[PET-MAD-S 1.6 (machine-learned potential)] Fr₂RbH₃ in I4/mmm, no. 139, biaxially strained by -1% in the (100) plane: strain energy Es = 0.516 meV per atom, average of the two in-plane principal stresses (tension taken as positive) = -0.264 GPa
[rev-vdW-DF2] HfTaAl₂ in Cmmm, no. 65 (remark: doubtful: it includes the strain energy of another functional's geometry): ΔEf = -0.26 eV per atom